{"compound": "amorphous In-Ga oxide (In:Ga = 1:5)", "system": "O atom (bonded to 3 Ga; 2.44 Å from the defect) at an O vacancy holding two H (charge +2; as one H on metal and a hydroxyl; the missing O was bonded to 3 Ga; nearest metals Ga at 1.9 Å, Ga at 2.2 Å, Ga at 2.3 Å, In at 3.5 Å and Ga at 3.7 Å)", "method": "LAK on r2SCAN geometries", "remark": "such values missed their lab check; a learned potential made the glass", "quadrupole coupling C_Q of ¹⁷O [MHz]": 4.36}